monoclinic hafnium oxide, lanthanum–copper defect pair (La_{Hf}–Cu_{i}), charge +1, spin 1/2, about C1 symmetry, nucleus: Hf with 7 O at 2.06 to 2.21 Å and 1 Cu at 2.56 Å, 2.56 Å from the atom with the most spin
functional: HSE06
remark: hardly checked against measurements for such a metal; the isotropic part lacks core polarization
isotropic ¹⁷⁷Hf hyperfine coupling a: -5.43 MHz
axial ¹⁷⁷Hf hyperfine coupling b (A∥ = a + 2b): -0.30 MHz